Within r2SCAN on HSE06 geometries, Fe on Ga's site next to Li on Ga's site in β-Ga2O3 [C2/m] (charge 0, spin 5/2, on the Ga site with 4 O at a mean 1.84 Å and the Ga site with 6 O at a mean 2.00 Å, about C1 symmetry, nucleus: O with 2 Ga at 1.85 to 1.97 Å and 1 Fe at 1.93 Å, 1.93 Å from the atom with the most spin) is found to have a ¹⁷O quadrupole coupling constant of 5.26 MHz and a N↑ − N↓ in the atom's Voronoi cell of 0.100 electrons.
distorted cubic TaN(100), bare, with adsorbed SiI4 (coverage 0.65 per nm², intact) was studied in r2SCAN+rVV10 (remark: partly dissociated, with a bond stretched by over 18%; the thin slab distorts; the surface is metastable, as it has a lower form; at best metastable, as a reacted form is lower in r2SCAN+rVV10), where its min. d(I–Ta), adsorbate I to surface Ta equals 2.90 Å, its min. d(Si–N), adsorbate Si to surface N equals 1.82 Å and its largest change in I–Si bond distance upon adsorption equals 0.522 Å.
Within HSE06 on r2SCAN geometries, an O atom (bonded to 2 In and 2 Zn; 2.89 Å from the defect) at an O vacancy holding two H (charge 0; as two H on metals; the missing O was bonded to 3 In and 1 Zn; nearest metals In at 1.7 Å, Zn at 2.3 Å, In at 2.4 Å, In at 2.7 Å and In at 3.6 Å) in amorphous In-Zn-O with In:Zn = 1:3 (remark: such values missed their lab check; a learned potential made the glass) is found to have a C_Q(¹⁷O) of 2.72 MHz.
Within HSE06 on r2SCAN geometries, an O atom (bonded to 4 Zn at 1.90 to 2.06 Å) in amorphous Ga-Zn-O with Ga:Zn = 1:5 (defect-free, quenched sample 5) (remark: such values missed their lab check; a learned potential made the glass) is found to have a C_Q(¹⁷O) of 3.02 MHz.